compound & system & theory & remark & solution energy (taking up monoclinic TaON and giving off monoclinic HfO2) [eV per Ta] \\
\hline
substrate-free HfO₂ film 6 cation layers thick, cut parallel to the (1̄11) plane of the monoclinic P21/c crystal & bare, doped with 1 Ta for Hf and 1 N for O per 44 Å² cell, dopants in the second cation layer & one-shot HSE06 on r2SCAN+rVV10 orbitals and geometries & not checked against measurements & 0.285 \\